Calculated properties

r2SCAN+rVV10 run on a 2-atom Sn cluster on bare Si(100), with buckled dimers (p(2×2)), lowest form found, unreacted with the surface (remark: this method missed its lab check) finished: average binding energy per atom of the supported cluster, free-atom reference (positive = bound) = 3.77 eV
rev-vdW-DF2 run on Sb4 on S-deficient monolayer MoS2 (freestanding, one S vacancy per 16 top S sites), lowest total energy among the structures sampled, no cluster-surface reaction (remark: the same calculation in r2SCAN+rVV10 missed its lab check; a cluster changed between flat and heaped in this method; the flat form isn't level) finished: average binding energy per atom of the supported cluster, free-atom reference (positive = bound) = 2.76 eV